Simulation summary

DFT-PBEsol run on zinc-blende GaP in F-43m finished: longitudinal wave speed cL in a polycrystal = 6.115 km s⁻¹, polycrystalline transverse sound velocity = 3.574 km s⁻¹, θD from the mean sound velocity = 434.2 K; vs experimental value: longitudinal speed of sound 6.32 km/s (298 K), transverse speed of sound 3.75 km/s, Debye temperature 446 K (sphalerite)
DFT-PBEsol run on Ga₂PAs in P4̄m2, tetragonal finished: arithmetic mean of the Voigt and Reuss shear moduli = 48.05 GPa, aggregate Young's modulus Y (VRH) = 119.3 GPa, elastic stiffness constant C11 = 149.8 GPa, elastic stiffness constant C12 = 26.36 GPa, elastic stiffness constant C13 = 54.65 GPa
DFT-PBEsol run on Ti₂NbAl₅ in P4/mmm, tetragonal (remark: without LO-TO splitting) finished: highest phonon wavenumber at q = 0 (without LO–TO splitting) = 338 1/cm
DFT-r2SCAN run on L12 YIn₃, pressurized to 4 GPa finished: EPC constant λ = 0.431, average distance an electron travels between collisions at 300 K = 10.97 nm
optB88-vdW run on TaRuCo₂ in P4/mmm, tetragonal finished: heat of formation = -0.24 eV per atom
PET-OMAD-S (machine-learned potential) run on SrCaPd₄P₄ in Cmmm, orthorhombic finished: polycrystalline transverse sound velocity = 2.797 km s⁻¹, θD from the mean sound velocity = 363.9 K
DFT-PBEsol run on BeZnSeTe in P3m1, trigonal finished: B0 = 63 GPa
PBEsol on HSE06 bands + SOC run on zinc-blende SiC, -0.8% uniaxial deformation along [110] finished: electron mobility (directional average, 300 K) = 2175 cm²/(V s), electron mobility μe in the loading direction at T = 300 K = 1867 cm²/(V s), average electron mobility perpendicular to the stress at 300 K = 2329 cm²/(V s), μp at 300 K (isotropic average) = 283.0 cm²/(V s), 300 K mobility of holes in the loading direction = 556.0 cm²/(V s), average μh normal to the stress axis at 300 K = 146.6 cm²/(V s); vs experimental value: unstrained SiC (3C, F-43m): electron mobility 1000 cm²/(V s) (low field), hole mobility 0.004 m²/(V s) (300 K)